Calculated properties

VCrIr6 in P4/mmm
functional: SevenNet-l3i5 (machine-learned potential)
elastic constant C44: 219.1 GPa
Poisson's ratio (Hill average): 0.280
longitudinal speed of sound in a polycrystal: 5.451 km/s
transverse speed of sound in a polycrystal: 3.015 km/s
elastic Debye temperature: 414.4 K

B8 barium monoxide
functional: r2SCAN
shear modulus (Hill average): 29.88 GPa
Young's modulus (Hill average): 79.17 GPa
elastic constant C11: 115.3 GPa
elastic constant C12: 66.45 GPa
elastic constant C13: 36.16 GPa
experiment: BaO (cubic, Fm-3m): shear modulus 36 GPa (single crystal, 298 K, Hill average from single-crystal moduli)

NaPuCO5 in P63/mmc, No. 194, +2.4% biaxial strain in the (11-20) plane
functional: PET-OMat-S (machine-learned potential)
volume: 14.1 Å³/atom

NbNi4Co intermetallic in F-43m, No. 216
functional: HSE06
density of states within about 0.2 eV of the Fermi level: 0.517 states/eV per atom
spin polarisation near the Fermi level: -20.25 %
largest spin moment on one atom: 1.948 μB

NbIr in P4/mmm, +2% uniaxial strain along [001]
functional: LDA
calculated band gap: 0.00 eV
experiment: unstrained NbIr (phase not stated): band gap 0 eV (a metal, no gap)

Sc2Zn5Pb intermetallic in Amm2, No. 38
functional: PBEsol
volume: 17.6 Å³/atom

MgCd4Zn3S8 (magnesium cadmium zinc sulfide) in P3m1, No. 156, -1.6% uniaxial strain along [0001]
functional: r2SCAN
volume: 22.7 Å³/atom

TaAg8 intermetallic in I4/mmm, No. 139
functional: LDA
calculated band gap: 0.00 eV

L12 TiPd3
functional: optB88-vdW
remark: doubtful: the average over energy may be far from the value at the Fermi level itself, and can even change the other way
density of states within about 0.2 eV of the Fermi level: 0.618 states/eV per atom
mean Fermi velocity: 2.062 10⁵ m/s

C24H12Cl4N4O2S8 in P-1, No. 2, at 3 GPa
functional: rVV10
density of states within about 0.4 eV of the Fermi level: 0.072 states/eV per atom

Lu4SbSe3 in I4/mmm, No. 139
functional: HSEsol
volume: 23.1 Å³/atom

PtNi2Ge4 (platinum nickel germanide) in R-3m, No. 166
functional: PBEsol
volume: 15.1 Å³/atom